Calculated properties

AlCu₈ (No. 139) by PET-OMat-S (machine-learned potential) => lowest Γ-point phonon frequency excluding acoustic modes (imaginary reported as negative) 139.9 cm⁻¹
Pt₃V₂ (No. 139) by PBEsol => lowest Γ-point phonon frequency excluding acoustic modes (imaginary reported as negative) 72.43 cm⁻¹
Al₂ZnNiIr₂Zr₃ (No. 38) by PBEsol => lowest Γ-point phonon frequency excluding acoustic modes (imaginary reported as negative) 112.1 cm⁻¹
MoWZrN₂ (No. 9) by PBEsol => lowest Γ-point phonon frequency excluding acoustic modes (imaginary reported as negative) 132.2 cm⁻¹
PdRbCsSe₂ (No. 44) by PBEsol => lowest Γ-point phonon frequency excluding acoustic modes (imaginary reported as negative) 46.57 cm⁻¹
AuHfN (No. 59) by PET-OMat-S (machine-learned potential) (remark: doubtful) => lowest Γ-point phonon frequency excluding acoustic modes (imaginary reported as negative) 49.43 cm⁻¹
Ag₈Y₃ (No. 12) by PBEsol => lowest Γ-point phonon frequency excluding acoustic modes (imaginary reported as negative) 36.70 cm⁻¹
Cu₃Ag₂Co (No. 164) by PET-OMat-S (machine-learned potential) => lowest Γ-point phonon frequency excluding acoustic modes (imaginary reported as negative) 43.75 cm⁻¹
clinopyroxene FeCaGe₂O₆ by MACE-MPA-0 (machine-learned potential) => lowest Γ-point phonon frequency excluding acoustic modes (imaginary reported as negative) 70.70 cm⁻¹
Co₃MnB₂ (No. 42) by PBEsol => lowest Γ-point phonon frequency excluding acoustic modes (imaginary reported as negative) 182.8 cm⁻¹
Al₂InAs₃ (No. 9) by PET-OMat-S (machine-learned potential) => lowest Γ-point phonon frequency excluding acoustic modes (imaginary reported as negative) 51.15 cm⁻¹
Cd₂KCsP₂ (No. 164) by PBEsol => lowest Γ-point phonon frequency excluding acoustic modes (imaginary reported as negative) 44.24 cm⁻¹
LaIr4Ge6 (I-42m) by PBEsol => lowest Γ-point phonon frequency excluding acoustic modes (imaginary reported as negative) 76.74 cm⁻¹
Hf2TiGa2 (P4/mbm) by PBEsol => lowest Γ-point phonon frequency excluding acoustic modes (imaginary reported as negative) 76.12 cm⁻¹
Cu₂AuPd₂ (No. 12) by PET-MAD-S 1.6 (machine-learned potential) => lowest Γ-point phonon frequency excluding acoustic modes (imaginary reported as negative) 97.30 cm⁻¹
Ga₄Au₂Sc₃ (No. 12) by PBEsol => lowest Γ-point phonon frequency excluding acoustic modes (imaginary reported as negative) 40.20 cm⁻¹